orthorhombic C4H6N2Te2Ge in Pmmn by rVV10 (remark: doubtful: it relaxed to a cell whose proportions differ from the given one's by over 8%) -> lowest zone-centre optic mode frequency (negative when imaginary) 17.79 cm^-1
trigonal Pt7Pd2 in P-31m by PET-OMat-S (machine-learned potential) -> lowest zone-centre optic mode frequency (negative when imaginary) 62.57 cm^-1